- KNbWO6 (space group Ima2): r²SCAN computed least direct gap with spin-orbit coupling 3.57 eV
- ordered CuAlSe$_{0.5}$S$_{1.5}$ (space group C2): r²SCAN field gradient Vzz (Cu) 1.53 ×10²¹ V/m², field gradient's asymmetry (Cu) 0.38, quadrupole coupling size (Cu) 8.15 MHz, highest NQR line (Cu) 4.17 MHz, field gradient Vzz (Al) -0.29 ×10²¹ V/m², field gradient's asymmetry (Al) 0.82
- Sn$_{2}$IrSr (space group Cmcm): r²SCAN reflectance (450 nm) 42 %, reflectance (550 nm) 44 %, reflectance (633 nm) 45 %, reflectance (650 nm) 45 %
- rock-salt BaO: r²SCAN electrons per atom (filled shells, Ba 5p) 6.0, band centre from the valence band top (filled shells, Ba 5p) -11.08 eV, electrons per atom (filled shells, O 2p) 5.5, band centre from the valence band top (filled shells, O 2p) -0.93 eV
- C$_{3}$H$_{8}$N$_{2}$O (space group P2$_{1}$/c): r2SCAN+rVV10 nearest neighbours (H–N) 1.01 Å, nearest neighbours (C–H) 1.09 Å, nearest neighbours (C–O) 1.26 Å
- CdPt$_{5}$Sb (space group P4/mmm): r²SCAN mean Bader basin volume (Pt) 18.5 Å³, mean Bader basin volume (Cd) 13.0 Å³, mean Bader basin volume (Sb) 16.3 Å³
- Sn$_{2}$Au$_{2}$Mg$_{2}$Ba (space group R$\bar{3}$m): HSE computed band gap 0.00 eV
- ordered ScMg$_{1.5}$Zn$_{1.5}$ (space group R3m): r²SCAN unscreened plasma energy of free electrons 4.59 eV, least unscreened plasma energy over polarisations 4.41 eV, lowest plasmon 12.54 eV, plasmonic quality −ε1/ε2 at 633 nm 0.05, sunlight absorbed by an opaque piece 41 %, daylight through a 10 nm film 28 %